Simulation summary

Compound	System	Functional	Remark	log10 of the probability of reaction per impinging gas molecule at 300 °C, provided the layer does not block it
CH₃CH₂OH(ads) → CH₃CHOH(ads) + H(ads) on Mo(110) at a CH₂CHCHCH₂ precoverage of 1.8 nm⁻²	1.12 nm² surface supercell	harmonic transition-state theory on rev-vdW-DF2	this method missed its lab check on clean surfaces' barriers; any barrier to entering the layer is left out	-1.8
bond-breaking step HCHO* → HCO* + H* on fluorine-precovered iridium (111), 13.6 F nm⁻²	1.03 nm² surface supercell	harmonic transition-state theory on r²SCAN+rVV10//rev-vdW-DF2	the same calculation in rev-vdW-DF2 missed its lab check on clean surfaces' barriers; any barrier to entering the layer is left out	0.0
the reaction N2H4* → NH2NH* + H* on Ru(0001) precovered with 1.9 (Cp) per nm²	1.59 nm² cell	harmonic transition-state theory on optB88-vdW//rev-vdW-DF2	the same calculation in rev-vdW-DF2 missed its lab check on clean surfaces' barriers; any barrier to entering the layer is left out	0.0
RhCl(PF₃)₂* → RhCl(PF₃)* + PF₃* on NH-precovered Rh(111) (3.8 NH/nm²)	1.57 nm² surface supercell	harmonic transition-state theory on RPBE//rev-vdW-DF2	may be too fast, as any rise to the separated fragments isn't counted	0.0